Computed values

| formula | space group | case | method | calculated band gap [eV] | lab value |
|---|---|---|---|---|---|
| orthorhombic CoMnAs2 | Pmn21 | pressurized to 12 GPa | LDA | 0.00 | - |
| rhombohedral BaTiO3 | R3m | [0001] axis strained by +1.6%, remaining dimensions unchanged | r2SCANh | 3.65 | unstrained BaTiO3 (tetragonal, P4mm): band gap 3.3 eV |
| α-GeS | - | [010] axis strained by +2%, remaining dimensions unchanged | GW (G0W0@PBE) | 1.61 | unstrained GeS (orthorhombic, Pnma): band gap 1.74 eV (4.2 K) |
| B20 CoSi | P213 | - | revTPSS | 0.00 | - |
| PbSiCSn | Pmm2 | +2% uniaxial strain along [010] | r2SCAN+rVV10 | 0.00 | - |
| monoclinic YGa2Al3N6 | Cm | - | PBE | 2.45 | - |
| PtSSe | - | ultrathin sheet | GLLB-SC | 2.36 | - |
| trigonal PbSiN2 | P3m1 | (0001)-plane biaxial strain: +0.5% | HSE06@PBE | 1.43 | - |
| HfTaCSn | P3m1 | - | PBEsol | 0.00 | - |
| monoclinic In4P3As | Cm | (001)-plane biaxial strain: +1% | PBEsol+D3 | 0.19 | - |
| orthorhombic IrPt | Cmmm | - | PBEsol | 0.00 | - |
| hexagonal GaNbC2 | P63mc | (11-20)-plane biaxial strain: +1.5% | HSE06@PBE | 1.01 | - |